Computed values

We ran HISS on Bi substituting for Te (4-fold site) in SnAsTe3 [P-1] (1 in 18) (remark: doubtful: the cells may differ in a second way, such as a distortion that only some of them made, so their differences needn't come from the stated change) and found that its density of states within about 0.4 eV of the Fermi level is 0.203 states/eV per atom.